Calculated properties

1. trigonal ordered Ge0.25Si0.75O2 [P312]: SevenNet-l3i5 (machine-learned potential) energy relative to the P3 order -0.551 meV/atom